| formula | space group | case | theory | remark | result |
|---|---|---|---|---|---|
| amorphous InGaZnO_x (In/Ga/Zn molar ratio 2/3/1) | - | O atom (bonded to 3 Ga at 1.86 to 1.93 Å), defect-free, melt-quenched sample 4 | r2SCAN with semicore states | such values missed their lab check; a learned potential made the glass | quadrupole coupling C_Q of ¹⁷O 5.87 MHz |
| the reaction CH2CHC* → CHCHC* + H* on Ir(100) | - | - | harmonic transition-state theory on RPBE//rev-vdW-DF2 | - | log10 of the forward rate constant in s⁻¹ (200 °C) 7.3; log10 of the forward rate constant in s⁻¹ (300 °C) 8.3; log10 of the forward rate constant in s⁻¹ (400 °C) 9.0; log10 of the backward rate constant in s⁻¹ (300 °C, per site at unit coverages) 6.6 |
| fluorinated monoclinic HfO2(-111), with 18.3 F per nm² | - | reaction Hf* + 4 F* + 2 SiBr4(g) → Hf vacancy + HfF2Br2(g) + 2 SiFBr3(g) at a top Hf atom (originally bonded to 6 F; already out on the surface, 6.3 Å from its lattice site), in a rebuilt form of the surface, 1.31 nm² cell | rev-vdW-DF2//r2SCAN+rVV10 | r2SCAN+rVV10 missed its lab check on which materials etch; the surface has many rebuilt forms, and lower ones may exist; the surface is metastable, as it has a lower form | overall reaction energy per atom removed 1.49 eV |
| rock-salt MgO | - | F_O–Sc_Mg complex, charge 0, spin 1, about Cs symmetry, nucleus: Mg with 5 O at 2.03 to 2.14 Å, 2.93 Å from the atom with the most spin, mean of 2 alike | DD-PBE0 on HSE06 geometries | the ground state is unsure | quadrupole coupling eQVzz/h of ²⁵Mg -3.63 MHz; net spin on the atom (in its Voronoi cell) 0.189 electrons |
| In-Zn-O in the amorphous phase (In:Zn at. ratio 1:3) | - | Zn atom (bonded to 5 O; 3.04 Å from the defect) at an O vacancy holding two H (charge +2; as one H on metal and a hydroxyl; the missing O was bonded to 1 In and 3 Zn; nearest metals In at 1.9 Å, Zn at 2.2 Å, Zn at 2.2 Å, Zn at 2.3 Å and In at 3.3 Å) | r2SCAN | such values missed their lab check; a learned potential made the glass | quadrupole coupling C_Q of ⁶⁷Zn -14.9 MHz; field-gradient asymmetry η 0.60 |
| rutile (TiO2) | - | Co_Ti defect, charge +2, spin 3/2, about Cs symmetry, nucleus: Co with 6 O at 1.81 to 1.91 Å, part of the defect, 1.83 Å from the atom with the most spin | HSE06 | not checked against measurements; a lower, rearranged state exists | quadrupole coupling eQVzz/h of ⁵⁹Co 53.1 MHz; field-gradient asymmetry η 0.51 |
| reaction of [Ge(OH)5]⁻ with C9H7NO in water to give [Ge(C9H6NO)(OH)4]⁻ and H2O | - | ligand, in any protonation state: 8-hydroxyquinolinate | ωB97M-V/C-PCM//B3LYP-D4 with no outer waters | not checked against measurements, and ωB97M-V/SMD's mean absolute error on binding constants is 9.3 log units | log10 of the equilibrium constant at 25 °C 2.5 |
| V_Ga + H near the Al2SiO5/GaN(0001) interface | - | interface 1 (Al2SiO5 on Ga-polar GaN(0001)), 3.5 Å into the GaN | r2SCAN | one site in one model; the defect moves or rebonds away from this site; includes a wider rearrangement of the stack; not checked against measurements | passivation reaction energy (negative if exothermic) exchanging atoms with H2 molecules (Fermi level at mid-gap of GaN) -2.13 eV |
| In vacancy near the interface of Al2O3 on cation-terminated In0.5Ga0.5As(001) | - | 9.3 Å into the In0.5Ga0.5As from interface 2, the lower cation-terminated (001) face of In0.5Ga0.5As against Al2O3, at a site bonded to 4 As, Fermi level at the VBM of In0.5Ga0.5As, against tetragonal In | HSE06 | one site in one model; a hybrid's energy for a metal is a doubtful reference; not checked against measurements | formation energy (charge -1) 3.89 eV; formation energy (charge -2) 4.24 eV; formation energy (charge -3) 4.88 eV |
| zinc-blende GaAs | F-43m | Si on As's site next to Te on As's site, charge 0, Cs symmetry | PBEsol at r2SCAN's lattice | - | mean distance from Si to 4 Ga neighbours (for the defect's Si, 64-site cell, one k-point) 2.366 Å |
| SiO2 | - | Si primary knock-on atom (PKA), α-quartz lattice, CN = 4 (O), N_atoms = 180, T = 0 K, angle of recoil to [10-10] ≈ 3°, to an outward bond vector = 50°, impact parameter b = 1.0 Å for O at 4.0 Å along the recoil direction | r2SCAN molecular dynamics | this method missed its lab check in oxides; from the kinematics of one head-on collision with a free atom | minimum H ion energy to give the threshold recoil (for any lasting damage) 256 eV; minimum He ion energy to give the threshold recoil (for any lasting damage) 78.3 eV; minimum B ion energy to give the threshold recoil (for any lasting damage) 42.6 eV; minimum F ion energy to give the threshold recoil (for any lasting damage) 35.5 eV; minimum Ar ion energy to give the threshold recoil (for any lasting damage) 35.3 eV; minimum As ion energy to give the threshold recoil (for any lasting damage) 43.1 eV |
| HfO2 | P42/nmc | vanadium (V, which isn't a vacancy) on Hf's site | DD-RSH-CAM | not converged with the cell's size; less sure for a partly filled d or f shell; this method missed its lab check | transition level above valence band (-2/-3) 6.33 eV; transition level below conduction band (-2/-3) 1.01 eV |
| non-crystalline InGaZnO4 formed by cooling at 3 kelvin per picosecond | - | hydroxyl's H at interstitial H (charge -1; with two electrons trapped on metals) | LAK on r2SCAN geometries | such values missed their lab check, which had only other elements; a learned potential made the glass; some sites may ionize in a larger cell; some sites aren't minima in HSE06; most sites include a lasting rearrangement of the glass; most sites are probably less stable than at charge +1 | size of the quadrupole coupling C_Q of ²H (mean over the 4 sites where its O is bonded to 1 In and 1 Zn) 0.276 MHz |
| protolytic elimination of HBr from BBr(OCH3)2 + CH3OH to form B(OCH3)3 in the gas phase | - | - | transition-state theory with Eckart tunneling on PBE0-D3(BJ)//ωB97X-D3(BJ) | the same calculation in ωB97M-V missed its lab check on rates; overstated, as the saddle lies below the reactants | log10 of the rate constant in cm³ molecule⁻¹ s⁻¹ (100 °C, high-pressure limit) -15.8; log10 of the rate constant in cm³ molecule⁻¹ s⁻¹ (200 °C, high-pressure limit) -15.7; log10 of the rate constant in cm³ molecule⁻¹ s⁻¹ (300 °C, high-pressure limit) -15.5; log10 of the rate constant in cm³ molecule⁻¹ s⁻¹ (400 °C, high-pressure limit) -15.4 |
| otherwise H-terminated Si(110) | - | band of the twist of SiH2 bonded to Cl and Ge (one mode per cell) at the reacting site after the step SiH2Cl2(g) → SiH2Cl* + Cl* (at two bonded surface atoms (bare Si and bare Ge)), simulation cell of 1.3 nm² | rev-vdW-DF2 | not checked against measurements; the product may have lower forms | infrared intensity (per cell, field normal to the surface) 1.3 km/mol |
| Si(OSiH3)F2–OSiH3 + H2O (aqueous Si–O cleavage, SiO2 cluster model) | - | no extra explicit waters, [etchant] = 1 mol/L, alternative (non-lowest) associative route | DLPNO-CCSD(T)/CBS//B3LYP-D4 plus ωB97M-V/SMD solvation | this method missed its lab check | Gibbs energy barrier at 25 °C (largest rise from the reactants or any minimum reached first) 139.2 kJ/mol |
| amorphous In-Ga oxide (In:Ga = 1:5) | - | Ga atom (bonded to 4 O; to 5 O without the defect; 3.94 Å from the defect) at interstitial H (charge -1; as a hydroxyl; nearest metals Ga at 2.6 Å, In at 2.7 Å, Ga at 2.8 Å, Ga at 2.9 Å and Ga at 3.2 Å) | r2SCAN | not checked against measurements; a learned potential made the glass; metals trap two of the electrons, and in HSE06 such forms are almost never as stable as charge +1; includes a lasting rearrangement of the glass; without the cell's charged background, about 0.2 eV higher per unit of positive charge; with the core hole its sign may differ | initial-state Ga 1s binding-energy shift (relative to its element's mean in the defect-free film) 0.56 eV; initial-state Ga 1s binding-energy shift (relative to the same atom without the defect) 0.40 eV |
| orthorhombic MgZnO2 (Pmc2₁) doped with Ce at 3.12% of the Zn sites, i.e. 6.6×10²⁰ Ce per cm³ | - | ordered alloy, periodic array of neutral dopants, at the undoped r2SCAN lattice, site symmetry m | r2SCAN | not checked against measurements | mean nearest-neighbor distance of Ce 2.230 Å; shortest nearest-neighbor distance of Ce 2.219 Å; longest nearest-neighbor distance of Ce 2.261 Å; displacement of Ce from the lattice site 0.11 Å; magnetic moment per dopant 1.01 μB; mean nearest-neighbor distance of the replaced atom in the undoped host 1.982 Å |
| hydroxylated α-Al2O3(0001) with 15.3 bridging OH/nm² | - | reaction O-H* + O-HfCl3* → (O)2HfCl2* + HCl (later ligand exchange; following O-H* + HfCl4 → O-HfCl3* + HCl; the grafted Hf is bonded to one O and two OH of the surface), surface supercell of 1.37 nm² | HSE06-D3(BJ)//r2SCAN+rVV10 | not checked against measurements | reaction energy (to the separated products, at the best site found) 1.58 eV |
| 2H-AlN | - | Na_Al defect, net spin moment: 3 μB for charge +1, 2 μB for charge 0 | DD-r2SCAN | the spin is unsure; such values missed their lab check | relaxation energy (charge +1, from the geometry of charge 0) 0.73 eV; Huang Rhys factor (charge +1, from the geometry of charge 0) 12; effective phonon energy (charge +1, along the +1/0 configuration coordinate) 53 meV; relaxation energy (charge 0, from the geometry of charge +1) 0.75 eV; Huang Rhys factor (charge 0, from the geometry of charge +1) 12; effective phonon energy (charge 0, along the +1/0 configuration coordinate) 56 meV |
| amorphous In-Ga-Zn oxide (In:Ga:Zn = 3:1:2) | - | metal with a share of the trapped electrons at interstitial H (charge -1; with two electrons trapped on metals) | HSE06 on r2SCAN geometries | such values missed their lab check; a learned potential made the glass; most sites may ionize in a larger cell; some sites include a lasting rearrangement of the glass; most sites are probably less stable than at charge +1 | size of the quadrupole coupling C_Q of ⁷¹Ga (mean over 7 sites where that is Ga) 20.3 MHz; size of the quadrupole coupling C_Q of ⁷¹Ga (lowest of 7 sites where that is Ga) 11.9 MHz; size of the quadrupole coupling C_Q of ⁷¹Ga (highest of 7 sites where that is Ga) 30.0 MHz; scatter (1σ) of the size of the quadrupole coupling C_Q of ⁷¹Ga (over 7 sites where that is Ga) 7.0 MHz |
| Hf0.5Zr0.5O2 (polar orthorhombic, No. 29) doped with Y on 6.25% of cation sites and Cl on 3.12% of anion sites | - | no applied stress, one SQS realization with cell contents Hf15Zr15Y2O62Cl2 | r2SCAN+rVV10 | not checked against measurements | Hill bulk modulus 201 GPa; Hill shear modulus 106 GPa |
| five-coordinate site of FeF3(01-12) | - | reaction Fe(hfac)3* → Fe vacancy + Fe(hfac)3(g) at a top Fe atom (originally bonded to 5 F), cell area 1.33 nm² | RPBE//r2SCAN+rVV10 | not checked against measurements; a state may be metastable; another spin state is close in energy; crowded by its periodic images | desorption energy of the etch product -1.22 eV |
| the aqueous cleavage of the Hf-O bond of Hf(OH)3-OHf(OH)3 (a cluster model of HfO2) by HF | - | 1 further explicit water, etchant at 1 mol/L, a path on which the metal first binds the new group | ωB97M-V/SMD//B3LYP-D4 | this method missed its lab check; the metal has fewer neighbors than in many solids, so may react far more easily than its film; the metal may hold too few waters; ωB97M-V's barriers on metals are below measured ones; forms with a further bridge, which can be much lower, were left out | gas-phase electronic part of the Gibbs energy barrier at 25 °C 31.9 kJ/mol; continuum solvation part of the Gibbs energy barrier at 25 °C 34.9 kJ/mol; zero-point part of the Gibbs energy barrier at 25 °C -1.5 kJ/mol; thermal enthalpy part of the Gibbs energy barrier at 25 °C -3.5 kJ/mol; entropic (-TΔS) part of the Gibbs energy barrier at 25 °C 6.4 kJ/mol |